{"formula": "BeHgZn3Se5", "sg": "#21", "case": "C2 configuration, 40% heteroatomic pairs", "xc": "DFT (r2SCAN)", "remark": "doubtful: a label or description may not fit the structure that was computed", "energy per atom referenced to the Imm2-ordered phase with 40% unlike pairs [meV/atom]": 2.519}
{"formula": "Cd4ZnSe3STe", "sg": "#5", "case": "C2 configuration, 50% heteroatomic pairs", "xc": "DFT (r2SCAN)", "energy per atom referenced to the Imm2-ordered phase with 40% unlike pairs [meV/atom]": -0.089}